First-principles data

HSE06 hybrid DFT predicts that Zr3Zn2O8 [P4332, No. 212] has a theoretical band gap of 5.05 eV.